First-principles data

ordered GeS0.5Se1.5 in C2, -0.8% uniaxial strain along [001] / GGA-PBE / longest distance from Ge to its first shell of neighbours 2.400 Å / mean transverse strain 0.126 %
YGe3 (yttrium germanide) in Cmcm / r²SCAN / longest distance from Ge to its first shell of neighbours 3.017 Å
ordered PtGe0.5Si0.5 in Pmma / r²SCAN / longest distance from Ge to its first shell of neighbours 2.593 Å
MnP-type PdGe in Pnma / GGA-PBE / longest distance from Ge to its first shell of neighbours 2.982 Å
ordered GeS0.25Se0.75 in Pm, -0.5% biaxial strain in the (001) plane / rev-vdW-DF2 / longest distance from Ge to its first shell of neighbours 2.600 Å / strain normal to the (001) plane 0.136 %
ordered Ge0.25Si0.75O2 in C2, +1% biaxial strain in the (001) plane / GGA-PBE / longest distance from Ge to its first shell of neighbours 1.756 Å / strain normal to the (001) plane 0.079 %
Ge5Si3 in Pmm2 / r²SCAN / longest distance from Ge to its first shell of neighbours 2.450 Å
Pd2GeSi in P21, +0.8% biaxial strain in the (001) plane / GGA-PBEsol / longest distance from Ge to its first shell of neighbours 3.345 Å / strain normal to the (001) plane -1.737 %
ordered Ge0.5Si0.5O2 in P2_1, -0.5% biaxial strain in the (001) plane / GGA-PBEsol / longest distance from Ge to its first shell of neighbours 1.756 Å / strain normal to the (001) plane 0.056 %
PdNiGe2 in Pmn21 / GGA-PBE / longest distance from Ge to its first shell of neighbours 2.929 Å
W3MoGeSi7 in Amm2, +3% biaxial strain in the (010) plane / r²SCAN / longest distance from Ge to its first shell of neighbours 2.726 Å / strain normal to the (010) plane -1.431 %
GeO2 in C2/c, +1.6% biaxial strain in the (001) plane / GGA-PBE / longest distance from Ge to its first shell of neighbours 1.770 Å / strain normal to the (001) plane -0.245 %
Ge2N2O in Imm2 / GGA-PBE / longest distance from Ge to its first shell of neighbours 1.866 Å
FeGeSi in Fmmm, +3% biaxial strain in the (001) plane / GGA-PBEsol / longest distance from Ge to its first shell of neighbours 3.105 Å / strain normal to the (001) plane -1.646 %
Ge2HfSiN4O2 in P1, +1% uniaxial strain along [010] / GGA-PBE / longest distance from Ge to its first shell of neighbours 1.890 Å / mean transverse strain -0.305 %
ordered PdNiGe0.5Si1.5 in Pm, +1.5% biaxial strain in the (001) plane / GGA-PBEsol / longest distance from Ge to its first shell of neighbours 2.525 Å / strain normal to the (001) plane -1.659 %
W3GeSi5 in Imm2, -1.6% biaxial strain in the (001) plane / GGA-PBE / longest distance from Ge to its first shell of neighbours 2.680 Å / strain normal to the (001) plane 0.647 %
ordered GeS0.25Se0.5Te0.25 in Pm, +2.4% uniaxial strain along [100] / rev-vdW-DF2 / longest distance from Ge to its first shell of neighbours 2.618 Å / mean transverse strain -0.721 %
ordered ZnSn0.5Ge0.5N2 in Pc, at 5 GPa / GGA-PBE / longest distance from Ge to its first shell of neighbours 1.880 Å / change in volume -3.137 %
ordered Ge0.8Si0.2 in Imma, -3% biaxial strain in the (010) plane / GGA-PBEsol / longest distance from Ge to its first shell of neighbours 2.432 Å / strain normal to the (010) plane 1.760 %
HfSn2GeO8 in Cmm2, -3% uniaxial strain along [100] / LDA / longest distance from Ge to its first shell of neighbours 1.934 Å / mean transverse strain 0.639 %
Si3CGe2 in Imm2 / GGA-PBE / longest distance from Ge to its first shell of neighbours 2.413 Å
MnFe3Ge8 (manganese iron germanide) in C222, -1% uniaxial strain along [010] / LDA / longest distance from Ge to its first shell of neighbours 3.081 Å / mean transverse strain 0.233 %
Si4CGe3 in Amm2 / GGA-PBEsol / longest distance from Ge to its first shell of neighbours 2.444 Å